* In2AlAsSb2 (P3m1), at 2 GPa: DFT-PBE calculated band gap 0.0 eV